Simulation summary

Within optB88-vdW//rev-vdW-DF2, Ru(acac)2(CO)2 adsorbed on Ru(0001) precovered with 4.4 C2H5 per nm² (1.59 nm² cell, acac: acetylacetonate) (remark: the same calculation in rev-vdW-DF2 missed its lab check on clean surfaces; the layer rearranges into a higher form than its reference, and a lower one may exist; the search may have missed a lower arrangement of the layer) is found to have a surface binding energy of the adsorbate, Eb (negative if bound) of -1.74 eV and a coverage-induced change in adsorption energy from the clean surface (positive if weaker) of 1.03 eV.

Within r2SCAN+rVV10 in VASP, Hf(NEtMe)4 adsorbed on bare GaN(10-10) (molecularly adsorbed at 0.55 per nm²) (remark: not checked against measurements; partly dissociated, with a bond stretched by over 18%) is found to have an adsorption energy, negative when adsorption is favourable of -4.62 eV.

the Ni(CO)₄ adsorbate on the Al/Ni-terminated NiAl(110) facet was studied in rev-vdW-DF2 (remark: this method missed its lab check), where its surface binding energy of the adsorbate, Eb (negative if bound) equals -1.73 eV and its formation energy (reference phases: Ni(s), CH₄(g), H₂O(g), H₂(g)) equals 6.43 eV.

Within RPBE//rev-vdW-DF2, MoCl₅ adsorbed on H-precovered Mo(321) with 10.8 H atoms per nm² (lateral cell area: 1.11 nm²) (remark: the same calculation in rev-vdW-DF2 missed its lab check on clean surfaces; it may split as it lands) is found to have a surface binding energy of the adsorbate, Eb (negative if bound) of -2.93 eV.

SiH₃CH₃ adsorbate on tetragonal MoSi₂(112) (Si termination) precovered with CH₃ at 6.5 nm⁻² (lateral cell area: 1.24 nm²) was studied in r2SCAN+rVV10//rev-vdW-DF2 (remark: the same calculation in rev-vdW-DF2 missed its lab check on clean surfaces; the surface itself rearranges; the layer rearranges into a lower form than its reference; may include a further rebuilding of the surface), where its surface binding energy of the adsorbate, Eb (negative if bound) equals -0.24 eV and its coverage-induced change in adsorption energy from the clean surface (positive if weaker) equals 0.08 eV.